First-principles data

Within rev-vdW-DF2, adsorbed MoCl on Si-terminated Mo3Si(110) is found to have a net atoms-in-molecules (AIM) charge of the adsorbate of 0.05 e, an adsorption-induced work function shift Δφ for a surface area of 1.35 nm² per adsorbate of 0.42 eV and a harmonic ν_max of the adsorbate of 376 cm-1.